[r2SCAN+rVV10] TiO2 (anatase, 12 f.u.) with Ti partially replaced by 2 Zn and 4 Sb, lowest arrangement found, stress-free, space group Cc (remark: not checked against measurements): effective coordination number of Ti = 5.7, largest displacement of Ti from its ideal site = 0.10 Å, mean bond length of Sb = 1.966 Å, shortest bond of Sb = 1.944 Å, effective coordination number of Sb = 6, largest displacement of Sb from its ideal site = 0.03 Å
[r2SCAN+rVV10] antipolar orthorhombic (Pbca) HfO2 with Ti on 6.25% of the cation sites, clamped to the polar phase's (001) plane at +2% biaxial strain, in its own lowest orientation, one quasi-random Hf30Ti2O64 cell: effective coordination number of Ti = 6.2, mean bond length of Ti = 2.050 Å, effective coordination number of Hf = 6.8, mean bond length of Hf = 2.146 Å, effective coordination number of O = 3.4, mean bond length of O = 2.136 Å